Task: estimate the PBEsol result for a nanosheet of BiSb₃Se₄Te₂ (biaxial strain ε∥ = -1.6%).
Answer: E_vac − E_CBM 4.70 eV

Q: What does PBEsol give for a nanosheet of MoSeTe (remark: doubtful)?
A: The E_vac − E_CBM is 3.43 eV.

Task: estimate the PBE result for a nanosheet of GeSb₂SeTe₃ (uniaxial ε = +1% along the shortest lattice translation) (remark: doubtful).
Answer: E_vac − E_CBM 4.76 eV

Q: What does PBE give for a nanosheet of Sb₃InSe₂Te₄ (uniaxial strain εyy = -0.75%, y in-plane and ⊥ shortest lattice vector) (remark: doubtful)?
A: The E_vac − E_CBM is 4.41 eV.

Q: What does HSE06@PBE give for a sheet of GeInSbSe4 (remark: doubtful)?
A: The E_vac − E_CBM is 4.90 eV.

Q: What does vdW-DF-cx give for a nanosheet of Ba₂SnGeSe₄ (remark: doubtful)?
A: The E_vac − E_CBM is 2.26 eV.

Task: estimate the WC result for a nanosheet of tungsten telluride.
Answer: E_vac − E_CBM 3.47 eV

Task: estimate the PBEsol result for a nanosheet of zirconium diselenide (uniaxial ε = -2.4% along the shortest lattice translation).
Answer: E_vac − E_CBM 5.27 eV

Q: What does PBE give for a sheet of W2Se3Te (+3.2% biaxial strain in its plane) (remark: doubtful)?
A: The E_vac − E_CBM is 3.82 eV.

Q: What does PBEsol+D3(BJ) give for a nanosheet of CdZnF₄?
A: The E_vac − E_CBM is 4.65 eV.

Task: estimate the revPBE result for a nanosheet of zirconium nitride bromide.
Answer: E_vac − E_CBM 4.53 eV

Q: What does r2SCAN+SOC give for a nanosheet of zirconium(IV) sulfide?
A: The E_vac − E_CBM is 5.23 eV.